DFT results

At the DFT-PBEsol level, a random distribution of aluminum vacancies in RuAl (Pm-3m, no. 221) (starting from ferromagnetic order, with defects on 6% of aluminum positions, or 2.8 out of 100 sites in the crystal) (remark: relaxed without spin) shows a closest Al···Al contact of 2.84 Å, a shortest Al–Ru distance of 2.49 Å and a closest Ru···Ru contact of 2.41 Å.